{"compound": "LaY2IrO7", "space_group": "Cmcm, #63", "method": "HISS", "largest spin moment on one atom [μB]": 1.159}
{"compound": "L21 TiPd2In", "system": "(110)-oriented surface, 11.2 Å film", "method": "optB88-vdW", "work function [eV]": 4.52}
{"compound": "Hf4AuGaN2", "space_group": "P-6m2, #187", "system": "(11-20)-oriented surface, 4.8 Å film", "method": "HSE", "remark": "doubtful: it includes the strain energy of another functional's geometry", "surface energy [J/m²]": 1.96}
{"compound": "CaMg5La4", "space_group": "P4/mmm, #123", "method": "SevenNet-l3i5 (machine-learned potential)", "formation energy [eV per atom]": -0.11}